| compound | space group | functional | TO(Γ) frequency [cm^-1] | experimental value |
|---|---|---|---|---|
| rocksalt EuTe | #225 | PET-OMat, harmonic, on a structure that the potential relaxed and DFT didn't | 106 | zone-centre TO phonon = 111.7 cm⁻¹ (2 K, IR measurements) |